Computed values

* NiAs-type MgS: HSE06 formation energy from the elements -1.57 eV atom⁻¹; vs experiment: MgS (Fm-3m): formation enthalpy = -84.39 kcal/mol (298 K)
* Cu1 O6 Pb1 Pt2 in Cmmm, No. 65, keeping the PbPdPt$_{2}$O$_{6}$ lattice: PBEsol (remark: doubtful: the average over energy may be far from the value at the Fermi level itself, and can even change the other way) DOS within ~0.2 eV of E$_{F}$ 0.520 states/eV per atom
* Al3 P3 S3 Tl2 in Pmm2, No. 25: AM05 electron band mass 0.21 m₀
* Y5Zn3 in P63/mcm: OFR2 DOS within ~0.4 eV of E$_{F}$ 1.387 states/eV per atom